DFT results

When MnNbAl intermetallic (P6_3/mmc, No. 194) (lattice fixed to that of TiNbAl) is calculated with HSE06 hybrid DFT, the computed bandgap energy is 0.00 eV.